Calculations on a Zn atom (neighbours O at 1.84, 1.88 and 1.90 Å; nearest metal Zn at 2.79 Å; 2.88 Å from the defect) at interstitial H (charge +1; as a hydroxyl; nearest metals Zn at 2.3 Å, Ga at 2.5 Å, Zn at 2.5 Å, In at 2.6 Å and Zn at 2.9 Å) in amorphous indium gallium zinc oxide with an atomic ratio of In:Ga:Zn = 1:1:4 with LAK on r2SCAN geometries (remark: such values missed their lab check; a learned potential made the glass; includes a lasting rearrangement of the glass) yield a nuclear quadrupole coupling constant C_Q of ⁶⁷Zn of 57.8 MHz and an asymmetry parameter η of the electric field gradient tensor of 0.30.

Calculations on a Zn atom (bonded to 3 O; 3.21 Å from the defect) at interstitial H (charge +1; as a hydroxyl; nearest metals Zn at 2.4 Å, Ga at 2.6 Å, Ga at 2.6 Å, In at 3.1 Å and Zn at 3.2 Å) in low-density a-InGaZnO<sub>4</sub> (ρ = 5.53 g/cm³) with HSE06 on r2SCAN geometries (remark: such values missed their lab check; a learned potential made the glass; the sign means little, as η is near 1) yield a nuclear quadrupole coupling constant C_Q of ⁶⁷Zn of -50.6 MHz.

With LAK on r2SCAN geometries, we obtain for a Zn atom (bonded to 5 O; 3.35 Å from the defect) at interstitial H (charge -1; as H on metal; nearest metals In at 1.8 Å, In at 2.1 Å, Zn at 2.3 Å, In at 3.2 Å and In at 3.3 Å) in amorphous indium gallium zinc oxide with an atomic ratio of In:Ga:Zn = 5:1:3 (remark: such values missed their lab check; a learned potential made the glass; usually not the lowest form at this charge; includes a lasting rearrangement of the glass) a nuclear quadrupole coupling constant C_Q of ⁶⁷Zn of 10.1 MHz.

Calculations on a Zn atom (bonded to 4 O; 3.00 Å from the defect) at an O vacancy holding one H (charge +1; as H on metal; the missing O was bonded to 2 In and 2 Zn; nearest metals Zn at 1.8 Å, In at 2.2 Å, In at 2.4 Å, Zn at 2.6 Å and Zn at 3.0 Å) in amorphous In-Zn oxide (In:Zn = 1:3) with r²SCAN (remark: such values missed their lab check; a learned potential made the glass) yield a nuclear quadrupole coupling constant C_Q of ⁶⁷Zn of 23.1 MHz and an asymmetry parameter η of the electric field gradient tensor of 0.71.

With HSE06 on r2SCAN geometries, we obtain for a Zn atom (bonded to 4 O; 3.97 Å from the defect) at an O vacancy holding two H (charge +2; as one H on metal and a hydroxyl; the missing O was bonded to 4 Zn; nearest metals Zn at 2.1 Å, Zn at 2.2 Å, Zn at 2.3 Å, Zn at 2.8 Å and Zn at 3.7 Å) in amorphous gallium zinc oxide with an atomic Ga:Zn ratio of 1:5 (remark: such values missed their lab check; a learned potential made the glass) a nuclear quadrupole coupling constant C_Q of ⁶⁷Zn of 19.1 MHz.

With LAK on r2SCAN geometries, we obtain for a Zn atom (bonded to 4 O; 3.61 Å from the defect) at interstitial H (charge +1; as a hydroxyl; nearest metals Ga at 2.3 Å, Zn at 2.4 Å, Zn at 2.5 Å, Zn at 2.6 Å and In at 3.1 Å) in amorphous indium gallium zinc oxide with an atomic ratio of In:Ga:Zn = 1:1:2 (remark: such values missed their lab check; a learned potential made the glass) a nuclear quadrupole coupling constant C_Q of ⁶⁷Zn of 15.9 MHz.

Calculations on a Zn atom (bonded to 4 O; 2.70 Å from the defect) at interstitial H (charge +1; as a hydroxyl; nearest metals Zn at 2.5 Å, Zn at 2.5 Å, Zn at 2.5 Å, Zn at 2.6 Å and Zn at 2.7 Å) in amorphous In-Zn oxide (In:Zn = 1:5) with LAK on r2SCAN geometries (remark: such values missed their lab check; a learned potential made the glass) yield a nuclear quadrupole coupling constant C_Q of ⁶⁷Zn of 18.4 MHz.

Calculations on a Zn atom (bonded to 4 O; 3.66 Å from the defect) at an O vacancy holding two H (charge +2; as one H on metal and a hydroxyl; the missing O was bonded to 2 Ga and 1 Zn; nearest metals Ga at 1.8 Å, Ga at 1.9 Å, Zn at 2.1 Å, Ga at 2.5 Å and Ga at 3.7 Å) in amorphous In-Ga-Zn oxide (In:Ga:Zn = 2:1:1) with LAK on r2SCAN geometries (remark: such values missed their lab check; a learned potential made the glass) yield a nuclear quadrupole coupling constant C_Q of ⁶⁷Zn of 30.2 MHz.